Q: What does DFT-r2SCAN give for the 18 O atoms (those within 4 Å of the defect) at an O vacancy holding two H (charge 0; as two H on metals; the missing O was bonded to 3 Zn; nearest metals Zn at 1.6 Å, Zn at 2.1 Å, Zn at 2.3 Å, Zn at 3.1 Å and In at 3.7 Å) in melt-quenched amorphous InGaZnO₄ (quench rate 270 K/ps) (remark: not checked against measurements; a learned potential made the glass)?
A: The average initial-state O 1s core-level binding energy shift relative to the same atoms in the defect-free structure is 0.02 eV.